We ran HSE06 hybrid DFT on an O monovacancy neighboring F at the O position in hexagonal lanthanum oxide [P-3m1] (charge -3, spin 1, on the O site with 6 La at a mean 2.73 Å and the O site with 4 La at a mean 2.39 Å, about C1 symmetry, nucleus: La with 5 O at 2.36 to 3.12 Å and 1 F at 2.94 Å, 3.84 Å from the atom with the most spin) (remark: hardly checked against measurements for such a metal; the ground state is unsure; the orbital term is left out, and may be large; the isotropic part lacks core polarization) and found that its A_iso(¹³⁹La) is 55.3 MHz and its ¹³⁹La dipolar hyperfine term A_dip (A∥ = A_iso + 2A_dip) is 6.86 MHz.